Computed values

compound, system, functional, remark, result
the reaction SiH3Cl* → SiH2Cl* + H* on Si-terminated Mo3Si(110) precovered with 3.0 CO per nm², 1.35 nm² cell, optB88-vdW//rev-vdW-DF2, the same calculation in rev-vdW-DF2 missed its lab check on clean surfaces' barriers, "activation barrier from the adsorbed reactant 0.19 eV; reverse activation barrier from the separately adsorbed products 0.00 eV; energy of the transition state relative to the gas-phase reactant -1.21 eV; energy of the transition state less that on the clean surface, both relative to the gas 0.06 eV"
"AlN with dual cation substitution by Be (8.33%) and Ti (8.33%) in the layered-hexagonal (h-BN-type) phase, layers held planar", "stress-free, one quasi-random Al40Be4Ti4N48 cell", r²SCAN+rVV10, -, effective coordination number of N 4.5; mean bond length of N 1.934 Å